At the ωB97M-V//r2SCAN+rVV10 with a CCSD(T) cluster correction level, the reaction O-H* + O-GaMe2* → (O)2GaMe* + CH4 (later ligand exchange; following O-H* + GaMe3 → O-GaMe2* + CH4; the grafted Ga is bonded to one O and one OH of the surface) on OH-covered a-SiO$_{2}$ with 4.1 OH nm⁻² (1.45 nm² cell) (remark: r2SCAN+rVV10 missed its lab check on barriers; one patch of a glass that a learned potential made) shows an activation barrier of 1.43 eV and a reverse activation barrier measured from the adsorbed final state of 1.67 eV.

According to r2SCAN+rVV10, the etch step (*Si)2(*SiH)SiF + HF(g) → (*Si)2SiF2 + *SiH2 (HF breaking the Si-Si dimer bond; doped with As; As in place of a subsurface Si, two bonds from the site) on Si(100)-(2×1):H with one H per dimer atom (1.18 nm² cell) (remark: this method missed its lab check on barriers; a state is metallic, and so sensitive to the k-mesh; for very heavy doping, and the dopant's effect is uncertain by about 0.1 eV) has an intrinsic activation barrier (referenced to the adsorbed reactants) of 1.49 eV, an energy of the transition state with respect to the infinitely separated reactants of 1.10 eV and an energy barrier for the reverse reaction of 2.55 eV.